Simulation summary

| compound | system | functional | remark | initial-state chemical shift of the O 1s binding energy from its mean in the defect-free film [eV] | initial-state O 1s core-level binding energy shift relative to the same atom in the defect-free structure [eV] |
|---|---|---|---|---|---|
| InGaZnO4 (amorphous) | O atom (bonded to 2 In and 2 Zn; 2.89 Å from the defect) at interstitial H (charge -1; as H on metal; nearest metals Zn at 1.8 Å, In at 1.8 Å, In at 2.6 Å, In at 3.2 Å and Ga at 3.3 Å) | r²SCAN | not checked against measurements; a learned potential made the glass; usually not the lowest form at this charge; includes a lasting rearrangement of the glass; without the cell's charged background, about 0.2 eV higher per unit of positive charge; with the core hole its sign may differ | -0.24 | -0.16 |